Calculated properties

| Crystal | System | Method | Remark | Result |
|---|---|---|---|---|
| polar orthorhombic (Pca21) Hf0.5Zr0.5O2 | film orientation (011), biaxial strain 0%, one Hf16Zr16O64 SQS, switching path: uniform, via tetragonal | DFT-PBEsol | not checked against measurements | polarization reversal barrier 61.1 meV per formula unit; ½ΔP on switching, c-axis component 54.5 μC/cm² |
| polar orthorhombic (Pca21) ZrO2 with Sn on 6.25% of the cation sites | (111) film at 0% biaxial strain, one quasi-random Zr30Sn2O64 cell, lowest unconstrained path found for polarization reversal in 32 formula units | DFT-r2SCAN | not checked against measurements | polarization reversal barrier 33.4 meV per formula unit |
| polar o-HfO2 with 6.25% of the cations replaced by Sn | (001)-oriented film at +2% epitaxial strain, biaxial, one Hf30Sn2O64 special quasirandom structure, uniform switching through the Pbcm phase, oxygen ions passing through the cation planes | HSE06 on r2SCAN+rVV10 geometries | not checked against measurements | polarization reversal barrier 214.5 meV per formula unit |
| polar orthorhombic (Pca21) Hf0.5Zr0.5O2 with Sc on 12.5% of the cation sites and W on 6.25% of the cation sites | stress-free, one quasi-random Hf13Zr13Sc4W2O64 cell, uniform polarization reversal with oxygen crossing the cation planes, through Pbcm | DFT (LDA) | not checked against measurements | polarization reversal barrier 151.5 meV per formula unit; energy difference between the reversed and initial states at fixed dopant positions -0.6 meV per formula unit; ½ΔP on switching, c-axis component 69.7 μC/cm² |
| wurtzite GaN with Ca on 8.33% of the cation sites and Zr on 8.33% of the cation sites | (0001) film at +2% biaxial strain, one quasi-random Ga40Ca4Zr4N48 cell, uniform polarization reversal through the layered hexagonal structure | DFT-PBEsol | not checked against measurements | polarization reversal barrier 320.8 meV per formula unit; energy difference between the reversed and initial states at fixed dopant positions 10.2 meV per formula unit; ½ΔP on switching, c-axis component 114.3 μC/cm² |
| HfO2:(Y,V) in the polar Pca2₁ phase, on 3.12% and 3.12% of cation sites respectively | zero stress, one Hf30YVO64 SQS supercell, coherent switching path through the t-phase | r2SCAN+rVV10 | not checked against measurements; the tetragonal structure is distorted | polarization reversal barrier 55.3 meV per formula unit; energy difference between the reversed and initial states at fixed dopant positions -4.7 meV per formula unit; ½ΔP on switching, c-axis component 49.7 μC/cm² |
| HfO2:N,H in the polar Pca21 orthorhombic phase, 1.56% N and 1.56% H anion-site substitution | stress-free Hf32O62NH supercell, uniform polarization switching with interchange of the polar and nonpolar layers | DFT (LDA) | not checked against measurements; another path to the same state is lower | polarization reversal barrier 146.3 meV per formula unit |
| Ga-doped polar orthorhombic ZrO2 (Pca2₁) with Ga on 6.25% of cation sites and charge-compensating vacancies on 1.56% of O sites | (111) layer, +1% biaxial strain, one quasi-random Zr30Ga2O63 structure, lowest polarization-inversion path found with no constraint on the path, 32 formula units | DFT-r2SCAN | not checked against measurements | polarization reversal barrier 22.9 meV per formula unit |
| wurtzite GaN co-doped with Be (8.33% of cation sites) and Si (8.33% of cation sites) | 0 GPa, one Ga40Be4Si4N48 quasirandom supercell, lowest of the unconstrained ferroelectric switching paths found, 48 formula units | DFT-PBEsol | not checked against measurements | polarization reversal barrier 99.7 meV per formula unit |
| wurtzite AlN co-doped with Zn (16.7% of cation sites) and Hf (16.7% of cation sites) | (0001) layer, 0% biaxial strain, one quasi-random Al32Zn8Hf8N48 structure, lowest polarization-inversion path found with no constraint on the path, 48 formula units | DFT-r2SCAN | not checked against measurements | polarization reversal barrier 71.4 meV per formula unit |
| HfO2:(Sc,V) in the polar Pca2₁ phase, on 6.25% and 6.25% of cation sites respectively | zero stress, one Hf28Sc2V2O64 SQS supercell, coherent switching path through the t-phase | DFT-PBEsol | not checked against measurements; the tetragonal structure is distorted | polarization reversal barrier 33.5 meV per formula unit; energy difference between the reversed and initial states at fixed dopant positions -0.4 meV per formula unit; ½ΔP on switching, c-axis component 46.0 μC/cm² |
| Ca-doped polar orthorhombic Hf0.25Zr0.75O2 (Pca2₁) with Ca on 3.12% of cation sites and charge-compensating vacancies on 1.56% of O sites | mechanically free, single SQS configuration Zr24Hf7CaO63, uniform polarization flip, spacer layers turn polar and polar layers turn into spacers | DFT (LDA) | not checked against measurements | polarization reversal barrier 43.4 meV per formula unit; energy difference between the reversed and initial states at fixed dopant positions 19.2 meV per formula unit; ½ΔP on switching, c-axis component 51.7 μC/cm² |
| polar orthorhombic ZrO2 (space group Pca2_1) with 6.25% of the cations replaced by La and 3.12% of the anions replaced by H | zero stress, single Zr30La2O62H2 SQS, homogeneous polarization switching via Pbcm, O ions crossing the cation planes | DFT (LDA) | not checked against measurements | polarization reversal barrier 127.4 meV per formula unit; energy difference between the reversed and initial states at fixed dopant positions -0.1 meV per formula unit; ½ΔP on switching, c-axis component 65.4 μC/cm² |
| Nd-doped polar orthorhombic ZrO2 (Pca2₁) with Nd on 6.25% of cation sites and charge-compensating vacancies on 1.56% of O sites | film orientation (001), biaxial strain -2%, one Zr30Nd2O63 SQS, switching path: uniform, via tetragonal | r2SCAN+rVV10 | not checked against measurements | polarization reversal barrier 41.1 meV per formula unit; energy difference between the reversed and initial states at fixed dopant positions 34.6 meV per formula unit; ½ΔP on switching, c-axis component 51.1 μC/cm² |
| Lu-doped polar orthorhombic ZrO2 (Pca2₁) with Lu on 6.25% of cation sites and charge-compensating vacancies on 1.56% of O sites | (111)-oriented film at +2% epitaxial strain, biaxial, one Zr30Lu2O63 special quasirandom structure, uniform switching through the Pbcm phase, oxygen ions passing through the cation planes | r2SCAN+rVV10 | not checked against measurements | polarization reversal barrier 153.0 meV per formula unit; energy difference between the reversed and initial states at fixed dopant positions -3.2 meV per formula unit; ½ΔP on switching, c-axis component 70.2 μC/cm²; spontaneous polarization in the film thickness direction 39.9 μC/cm² |
| anion-doped polar o-ZrO2 with 1.56% of the anion sites occupied by C and 1.56% of the O sites vacant as charge compensation | stress-free Zr32CO62 supercell, uniform polarization switching through the Pbcm phase, oxygen passing through the cation planes | HSE06 on r2SCAN+rVV10 geometries | not checked against measurements | polarization reversal barrier 187.7 meV per formula unit |
| anion-doped polar o-ZrO2 with 3.12% of the anion sites occupied by N and 1.56% of the O sites vacant as charge compensation | (111) film, 0% biaxial strain, Zr32O61N2 supercell, uniform switching with O crossing the cation planes via Pbcm | DFT-r2SCAN | not checked against measurements | polarization reversal barrier 157.3 meV per formula unit; energy difference between the reversed and initial states at fixed dopant positions 18.4 meV per formula unit; ½ΔP on switching, c-axis component 67.6 μC/cm² |
| polar orthorhombic (Pca21) Hf0.5Zr0.5O2 with Ca on 6.25% of the cation sites and Ta on 12.5% of the cation sites | stress-free, one quasi-random Hf13Zr13Ta4Ca2O64 cell, uniform polarization reversal with the polar and spacer layers swapping roles | r2SCAN+rVV10 | not checked against measurements | polarization reversal barrier 56.4 meV per formula unit; energy difference between the reversed and initial states at fixed dopant positions 4.7 meV per formula unit; ½ΔP on switching, c-axis component 53.4 μC/cm² |
| Ga-doped polar orthorhombic Hf0.5Zr0.5O2 (Pca2₁) with Ga on 12.5% of cation sites and charge-compensating vacancies on 3.12% of O sites | (111)-oriented film at 0% epitaxial strain, biaxial, one Hf14Zr14Ga4O62 special quasirandom structure, uniform switching through the Pbcm phase, oxygen ions passing through the cation planes | DFT (LDA) | not checked against measurements; includes an atom's hop to another site | polarization reversal barrier 131.4 meV per formula unit; energy difference between the reversed and initial states at fixed dopant positions 18.3 meV per formula unit; ½ΔP on switching, c-axis component 75.5 μC/cm² |
| polar orthorhombic (Pca21) Hf0.25Zr0.75O2 with Ge on 3.12% of the cation sites | stress-free, one quasi-random Zr24Hf7GeO64 cell, uniform polarization reversal through the tetragonal structure | DFT-PBEsol | not checked against measurements | polarization reversal barrier 30.4 meV per formula unit; energy difference between the reversed and initial states at fixed dopant positions 0.0 meV per formula unit; ½ΔP on switching, c-axis component 50.1 μC/cm² |
| polar orthorhombic Hf0.5Zr0.5O2 (space group Pca2_1) with 3.12% of the cations replaced by Sc and 1.56% of the anions replaced by F | 0 GPa, one Zr16Hf15ScO63F quasirandom supercell, lowest of the unconstrained ferroelectric switching paths found, 32 formula units | DFT-r2SCAN | not checked against measurements | polarization reversal barrier 59.5 meV per formula unit |
| Hf0.5Zr0.5O2:(Ba,W) in the polar Pca2₁ phase, on 3.12% and 3.12% of cation sites respectively | mechanically free, single SQS configuration Hf15Zr15BaWO64, uniform polarization flip, spacer layers turn polar and polar layers turn into spacers | r2SCAN+rVV10 | not checked against measurements | polarization reversal barrier 47.9 meV per formula unit; energy difference between the reversed and initial states at fixed dopant positions 0.3 meV per formula unit; ½ΔP on switching, c-axis component 52.4 μC/cm² |
| wurtzite Al0.67Sc0.33N with As on 4.17% of the anion sites | stress-free, one quasi-random Al32Sc16N46As2 cell, uniform polarization reversal through the layered hexagonal structure | r2SCAN+rVV10 | not checked against measurements | polarization reversal barrier 152.7 meV per formula unit; energy difference between the reversed and initial states at fixed dopant positions 3.2 meV per formula unit; ½ΔP on switching, c-axis component 110.1 μC/cm² |
| Gd-doped polar orthorhombic Hf0.25Zr0.75O2 (Pca2₁) with Gd on 6.25% of cation sites and charge-compensating vacancies on 1.56% of O sites | mechanically free, single SQS configuration Zr23Hf7Gd2O63, uniform polarization flip, spacer layers turn polar and polar layers turn into spacers | DFT (LDA) | not checked against measurements | polarization reversal barrier 33.7 meV per formula unit; energy difference between the reversed and initial states at fixed dopant positions 18.5 meV per formula unit; ½ΔP on switching, c-axis component 50.3 μC/cm² |
| wurtzite ZnO with Li on 16.7% of the cation sites and Ga on 16.7% of the cation sites | stress-free, one quasi-random Zn32Li8Ga8O48 cell, uniform polarization reversal through the layered hexagonal structure | HSE06 on r2SCAN+rVV10 geometries | not checked against measurements | polarization reversal barrier 92.2 meV per formula unit |
| wurtzite Zn0.67Mg0.33O with scandium substituted on 8.33% of cation sites and a compensating cation-vacancy concentration of 4.17% of cation sites | zero stress, one Zn26Mg16Sc4O48 SQS supercell, coherent switching path through the planar layered-hexagonal structure | DFT-r2SCAN | not checked against measurements | polarization reversal barrier 20.7 meV per formula unit; energy difference between the reversed and initial states at fixed dopant positions 14.6 meV per formula unit |
| polar orthorhombic (Pca21) HfO2 with Ba on 3.12% of the cation sites and Ta on 6.25% of the cation sites | stress-free, one quasi-random Hf29Ta2BaO64 cell, uniform polarization reversal with the polar and spacer layers swapping roles | DFT-r2SCAN | not checked against measurements | polarization reversal barrier 45.8 meV per formula unit; energy difference between the reversed and initial states at fixed dopant positions -0.6 meV per formula unit; ½ΔP on switching, c-axis component 51.4 μC/cm² |
| In-doped polar orthorhombic HfO2 (Pca2₁) with In on 6.25% of cation sites and charge-compensating vacancies on 1.56% of O sites | (001) layer, 0% biaxial strain, one quasi-random Hf30In2O63 structure, lowest polarization-inversion path found with no constraint on the path, 32 formula units | DFT-r2SCAN | not checked against measurements; the path passes a structure below both polar states | polarization reversal barrier 39.1 meV per formula unit |
| Gd-doped polar orthorhombic HfO2 (Pca2₁) with Gd on 6.25% of cation sites and charge-compensating vacancies on 1.56% of O sites | (001) layer, -1% biaxial strain, one quasi-random Hf30Gd2O63 structure, lowest polarization-inversion path found with no constraint on the path, 32 formula units | HSE06 on r2SCAN+rVV10 geometries | not checked against measurements; the path passes a structure below both polar states | polarization reversal barrier 33.2 meV per formula unit |
| Hf0.5Zr0.5O2:(Sr,Nb) in the polar Pca2₁ phase, on 6.25% and 12.5% of cation sites respectively | zero stress, one Hf13Zr13Nb4Sr2O64 SQS supercell, coherent switching path through the t-phase | HSE06 on r2SCAN+rVV10 geometries | not checked against measurements; probably an upper bound | polarization reversal barrier 38.2 meV per formula unit |
| wurtzite AlN co-doped with Ca (16.7% of cation sites) and Zr (16.7% of cation sites) | (0001) layer, -2% biaxial strain, one quasi-random Al32Ca8Zr8N48 structure, lowest polarization-inversion path found with no constraint on the path, 48 formula units | DFT-r2SCAN | not checked against measurements | polarization reversal barrier 36.8 meV per formula unit |
| cation-substituted wurtzite AlN with 12.5 Mg and 12.5 Hf atoms per 100 cation sites and the dopants filling neighboring c-plane layers one at a time | stress-free Al36Mg6Hf6N48 supercell, coherent polarization reversal via the layered hexagonal structure | DFT-PBEsol | not checked against measurements | polarization reversal barrier 141.6 meV per formula unit; energy difference between the reversed and initial states at fixed dopant positions -0.1 meV per formula unit; ½ΔP on switching, c-axis component 126.4 μC/cm² |